Computed values

Within DFT-PBEsol, Li1 P3 Si2 (Imm2, no. 44) (+2.25% shear strain between [001] and [100]) (remark: without LO-TO splitting) is found to have a highest Γ-point phonon frequency of 518 cm-1.
Within MACE-MPA-0 (machine-learned potential), H6 Rb1 Ru1 Y1 (F-43m, no. 216) (remark: without LO-TO splitting) is found to have a highest Γ-point phonon frequency of 1754 cm-1.
Within r2SCAN+D3(BJ), B2 Ba1 Ge1 O6 (R-3, no. 148) (+1.5% uniaxial strain along [0001]) (remark: without LO-TO splitting) is found to have a highest Γ-point phonon frequency of 1245 cm-1.
Within DFT-PBEsol, Ni2 Pd1 Sn4 (R-3m, no. 166) (at 8 GPa) (remark: without LO-TO splitting) is found to have a highest Γ-point phonon frequency of 249 cm-1.
C2 Ta1 V2 (R-3m, no. 166) (on the lattice of HfV2C2) was studied in DFT-HSE06 (remark: without LO-TO splitting), where its highest Γ-point phonon frequency equals 627 cm-1.
Within DFT-HSE06, Co1 Si2 W1 Zr1 (I-4m2, no. 119) (+3% biaxial strain in the (110) plane, other dimensions held) (remark: without LO-TO splitting) is found to have a highest Γ-point phonon frequency of 451 cm-1.
Al1 Bi1 In1 P1 (Pmm2, no. 25) was studied in PET-MAD-S 1.6 (machine-learned potential) (remark: without LO-TO splitting), where its highest Γ-point phonon frequency equals 362 cm-1.
Within r2SCAN+D3(BJ)-ATM, BaAu2O4 (I41/a) (+2.4% uniaxial strain along [001], other dimensions held) (remark: without LO-TO splitting) is found to have a highest Γ-point phonon frequency of 602 cm-1.
O8 P2 Sn1 Sr1 (P-3, no. 147) was studied in HISS+SOC (remark: without LO-TO splitting), where its highest Γ-point phonon frequency equals 1253 cm-1.
Within DFT-r2SCAN, Hf2W (C2/m) (remark: without LO-TO splitting) is found to have a highest Γ-point phonon frequency of 177 cm-1.
Nb1 Ti1 V4 (F-43m, no. 216) (on the lattice of TiNbCr4) was studied in DFT-PBEsol (remark: without LO-TO splitting), where its highest Γ-point phonon frequency equals 420 cm-1.
Within DFT-PBEsol, Ta3TiRh2 (P4mm) (remark: without LO-TO splitting) is found to have a highest Γ-point phonon frequency of 263 cm-1.
Within DFT-HSE06, Fe1 In3 (P4₂/mnm, no. 136) (remark: doubtful: a missing or small moment may come from starting with too little spin, or none; without LO-TO splitting) is found to have a highest Γ-point phonon frequency of 266 cm-1.
Si1 Zn2 (Fm-3m, no. 225) (-1% biaxial strain in the (001) plane) was studied in DFT-HSE06 (remark: without LO-TO splitting), where its highest Γ-point phonon frequency equals 238 cm-1.
ordered AlP₀.₆As₀.₄ (R3m, no. 160) was studied in DFT-r2SCAN (remark: without LO-TO splitting), where its highest Γ-point phonon frequency equals 470 cm-1.
Cu2InGaSe2Te2 (C2) was studied in PET-OMat-S (machine-learned potential) (remark: without LO-TO splitting), where its highest Γ-point phonon frequency equals 199 cm-1.